crystal	symmetry	case	theory	remark	substitutional energy [eV]
ordered Sn0.25Ge0.75	P-3m1, #164	Sb(Ge) center (site 2 of 3), 1 out of 24	MACE-MPA-0 (machine-learned potential)	-	0.29
α-trisilicon tetranitride	-	B(Si) center (site 2 of 2), 1 out of 12	PET-OMat-S (machine-learned potential)	-	2.06
Zr3Si5C8	P-4, #81	P(Si) center (site 4 of 4), 1 out of 10	PBE	doubtful: it includes the strain energy of another functional's geometry	1.40
MgZnGeO4	Imma	Cu substituting for Zn, 1 in 4	PET-OMat-S+D3(BJ) (machine-learned potential)	-	2.18
WHfSe2Te2	P-6m2, #187	Bi(Te) center, 1 out of 8	LDA	doubtful: it includes the strain energy of another functional's geometry	0.10
YNbO4	P2/c	Pb substituting for Y, 1 in 4	PET-MAD-S 1.6+D3(BJ) (machine-learned potential)	-	8.48
ordered Sn0.375Si0.625	R3m, #160	As(Si) center (site 4 of 5), +1.6% (0001) epitaxial strain, dopant fraction 1/20	PET-OMat-S (machine-learned potential)	-	0.16
NbWSe4	P-3m1	Mo substituting for W, 1 in 6	PBE+D3(BJ)	-	-0.39
ordered Sn0.1Ge0.9	Cm, #8	Si(Ge) center (site 8 of 9), 1 out of 27	r2SCAN	doubtful: it includes the strain energy of another functional's geometry	0.09
Si (elemental silicon)	P-1, #2	P(Si) center (site 2 of 4), 1 out of 32	PBE	-	0.50
Pb3ZrTi2O9	Cmm2, #35	Al(Ti) center, 1 out of 4	PBE	-	2.86
ordered Sc0.5In0.5N	Pmn21, #31	S(N) center (next to 1 In and 3 Sc), 1 out of 16	SevenNet-0 (machine-learned potential)	-	-0.39
AsSbSTe2	R3m, #160	P(S) center, 1 out of 7	revTPSS	doubtful: it includes the strain energy of another functional's geometry	0.43
InGaAl2O6	R3	Pb substituting for Al (site 2 of 2), 1 in 8	vdW-DF-C09	doubtful: it includes the strain energy of another functional's geometry	6.76
NbWSe3Te	P3m1, #156	Sb(Se) center (site 3 of 3), -1% (0001) epitaxial strain, dopant fraction 1/12	PET-OMAD-S (machine-learned potential)	doubtful: it includes the strain energy of another functional's geometry	1.48
PbSiC2	R3m	Bi substituting for Pb, under -1% of biaxial strain in the (0001) plane (on the ordered crystal's own axes), 1 in 7	PBE	doubtful	0.70
Hf2SiAs3	P-4m2	P substituting for As (8-fold site), 1 in 12	r2SCAN	-	-0.32
CaCdF4	R-3m, #166	In(Ca) center, 1 out of 4	WC	doubtful: it includes the strain energy of another functional's geometry	6.18
InGaAl2N4	I-4, #82	Ge(Al) center (site 2 of 2), 1 out of 8	MACE-MPA-0+D3(BJ) (machine-learned potential)	-	2.59
C15b MgCu4Sn	-	Bi(Sn) center, 1 out of 4	PET-OMAD-S (machine-learned potential)	-	0.64
InGa3Se3S	P3m1	Pb substituting for In, 1 in 4	vdW-DF	doubtful: it includes the strain energy of another functional's geometry	1.37
Zr2N2S	P63/mmc	As substituting for S, 1 in 6	PBE	doubtful: it includes the strain energy of another functional's geometry	2.65
TaNbS3Se	P3m1	Sc substituting for Ta, 1 in 4	LDA	doubtful: it includes the strain energy of another functional's geometry	-0.50
Ta3Ru5B2	P4/mbm, #127	Hf(Ta) center (8-fold site), 1 out of 12	PBE	-	-0.29